CoGd$_{4}$Cl$_{5}$ [C2/m] / r²SCAN+rVV10 / d$_{NN}$(Gd–Co) 2.50 Å / d$_{NN}$(Gd–Cl) 2.78 Å
NiBaF$_{5}$ [Immm] / HSE06 / calculated band-gap energy 3.98 eV